DFT results

Formula; Space group; Case; Functional; Result
TaW; Pm-3m; -; DFT (PBE); formation enthalpy -0.09 eV per atom
(110) tetragonal silicon disulfide surface; I-42d; 10.0 Å slab; DFT (PBEsol); electron affinity χ 4.33 eV